{"compound": "C3 Si1 Zr8", "space_group": "R-3m", "system": "P = 4 GPa", "method": "DFT (PBEsol)", "theoretical band gap [eV]": 0.0}